Computed values

## Hf3Te4 (P6_3/m)
DFT-r2SCAN results
volume per atom: 29.2 Å^3/atom

## ZrSn15O32 (Fmmm)
r2SCANh results
volume per atom: 12.0 Å^3/atom

## V2Pd3 (I4/mmm)
DFT-r2SCAN results
volume per atom: 14.6 Å^3/atom

## Sc8In7IrF48 (R-3)
DFT-r2SCAN results
volume per atom: 15.0 Å^3/atom

## InSb3Te6 (R-3m)
r2SCAN+rVV10 results
volume per atom: 32.4 Å^3/atom

## TiCuGa2 (P4/mmm)
DFT-r2SCAN results
volume per atom: 14.2 Å^3/atom

## GdCuZn2 (Pnma)
r2SCAN+rVV10 results
volume per atom: 17.4 Å^3/atom

## Hf2Zn (I4/mmm)
r2SCAN+rVV10 results
volume per atom: 19.3 Å^3/atom